compound & space group & system & method & remark & surface energy [J m⁻²] \\
\hline
MoSi$_{2}$(001) surface & Pnma & 16.7-Å-thick slab & PET-OMAD-S (machine-learned potential) & - & 2.71 \\
MgPbS$_{2}$(100) surface & C2/m & 22.5-Å-thick slab & PET-OMat-S (machine-learned potential) & - & 0.12 \\
NiAu$_{2}$Zn$_{3}$(101) surface & P4/mmm & 8.6-Å-thick slab & OFR2 & doubtful: it includes the strain energy of another functional's geometry & 1.23 \\
K$_{2}$HgCl$_{4}$(010) surface & C2/m & 10.4-Å-thick slab & PET-OMAD-S (machine-learned potential) & - & 0.09 \\
Ti3MoIr2 & Cmmm & (010) surface, 13.1 Å film & r2SCAN & - & 2.40 \\
Ca$_{2}$MgS$_{3}$(010) surface & Immm & 13.8-Å-thick slab & r2SCAN & - & 0.46 \\
D019 Ti3In & P63/mmc & (10-10) surface, 15.2 Å film & PET-OMat-S (machine-learned potential) & - & 1.47 \\
YFe$_{4}$Sn$_{6}$(001) surface & I$\bar{4}$2m & 14.1-Å-thick slab & r2SCAN & - & 0.72 \\
MgSc$_{2}$Fe(110) surface & P4/mmm & 8.8-Å-thick slab & r2SCAN & doubtful: the cells may be in different spin or electronic states, so their differences needn't come from the stated change & 1.59 \\
ordered CdS$_{0.8}$Se$_{0.2}$(100) surface & I$\bar{4}$ & 9.3-Å-thick slab & LDA & doubtful: it includes the strain energy of another functional's geometry & 0.86 \\
Ti$_{4}$VIr$_{3}$(100) surface & I4/mmm & 10.8-Å-thick slab & PBEsol & - & 2.47 \\
In$_{2}$Al(001) surface & C2/c & 13.3-Å-thick slab & HISS & doubtful: it includes the strain energy of another functional's geometry & 0.54 \\